First-principles data

GGA-PBEsol gives In4Al3GaP4As4 (space group P1) a formation energy of -0.3 eV per atom. SCAN predicts that Ru2RhPt (space group Pmm2) (remark: doubtful: it includes the strain energy of another functional's geometry) has a formation energy of 0.0 eV per atom. GGA-PBE gives SnSi5GeC5 (space group Cm) a formation energy of 0.3 eV per atom. MACE-MPA-0 (machine-learned potential) predicts that Ga4AlSb5 (space group Imm2) has a formation energy of -0.2 eV per atom. PBE+D3(BJ) predicts that a two-dimensional (2D) nanosheet of Sb4Se3Te3 (space group Pm) (1 layer) has a formation energy of -0.1 eV per atom. PBE+D3(BJ) predicts that SrCu2Ga (space group R-3m) (remark: doubtful: it includes the strain energy of another functional's geometry) has a formation energy of -0.2 eV per atom. PBE+D3(BJ) gives NiSe (space group P4/nmm) a formation energy of -0.2 eV per atom. In experiments on NiSe (phase not stated), the formation enthalpy is -14.1 kcal/mol, or -0.306 eV/atom (298 K). GGA-PBEsol predicts that Be3La2AsP3 (space group P-6m2) (remark: doubtful: it includes the strain energy of another functional's geometry) has a formation energy of -0.6 eV per atom. RPBE predicts that Ga2Al2NP3 (space group Cm) (remark: doubtful: it includes the strain energy of another functional's geometry) has a formation energy of -0.5 eV per atom. r²SCAN predicts that Pt4Tl2P3I3 (space group P3m1) (remark: doubtful: it includes the strain energy of another functional's geometry) has a formation energy of -0.3 eV per atom. DFT-LDA predicts that FeSe (space group P4/nmm) (remark: doubtful: it includes the strain energy of another functional's geometry) has a formation energy of -0.2 eV per atom. When it is measured, the formation enthalpy is -75.3 kJ/mol (298 K). r²SCAN predicts that Nb2Cr2CN (space group P4mm) has a formation energy of -0.6 eV per atom.